diamond-cubic Ge [Fd-3m], Sb on Ge's site next to a vacancy of Ge, at the measured lattice, charge -2, spin 1/2, about Cs symmetry, nucleus: Ge with 4 Ge at 2.46 to 2.52 Å, 4.46 Å from the atom with the most spin, mean of 2 alike by PBEsol on HSE06 geometries (remark: probably depends on the cell's size) => site spin magnetisation (Voronoi-cell integration) 0.012 electrons
polar orthorhombic HfO$_2$ [Pca2$_1$, no. 29], substitutional Mg impurity at the Hf site neighboring a substitutional Sc impurity at the Hf site, charge 0, spin 1/2, about C1 symmetry, nucleus: Hf with 7 O at 2.03 to 2.26 Å, 4.61 Å from the atom with the most spin by HSE06 hybrid DFT (remark: a lower, rearranged state exists; the electron may be partly the host's own; the isotropic part lacks core polarization) => ¹⁷⁷Hf HFC principal value A$_{ii}$ (lowest in magnitude) 2.80 MHz, ¹⁷⁷Hf A-tensor eigenvalue of intermediate magnitude 2.88 MHz, largest-magnitude principal value of the ¹⁷⁷Hf hyperfine tensor 6.95 MHz